Simulation summary

GGA-PBEsol gives ThCr2Ge2 (No. 139) (at 7.5 GPa) a total magnetic moment per atom of 0.0 μ_B/atom.